Computed values

formula, space group, method, mean atomic volume [Å³/atom]
Mg2MnAsO6, P1, r2SCAN+U, 9.8
rhombohedral Fe4Co8AlSi3 (iron cobalt aluminum silicide), R-3m, r²SCAN, 11.1